Computed values

- oxygen vacancy with Cl added, close to the interface between Al2O3 and As-terminated In0.5Ga0.5As(001), interface 1 (upper In0.5Ga0.5As(001), As-terminated, against Al2O3) + 1.0 Å into a-Al2O3: HSE06 (remark: one site in one model; includes a wider rearrangement of the stack; not checked against measurements) passivation reaction energy (negative if exothermic) exchanging atoms with Cl2 molecules (Fermi level at mid-gap of In0.5Ga0.5As) -0.89 eV, passivation reaction energy (negative if exothermic) from HCl, releasing 1/2 H2 (Fermi level at mid-gap of In0.5Ga0.5As) 0.09 eV
- an N dangling bond (backed by two Si) with added Cl near the interface of nitrided SiO2 on Si(001), 2.0 Å into the amorphous SiO2 from interface 2: r2SCAN (remark: one site in one model; the site was built around H, so may be tight; a lower structure may be missing; not checked against measurements) passivation reaction energy (negative if exothermic) exchanging atoms with Cl2 molecules (Fermi level at mid-gap of Si) 0.71 eV, passivation reaction energy (negative if exothermic) from HCl, releasing 1/2 H2 (Fermi level at mid-gap of Si) 1.68 eV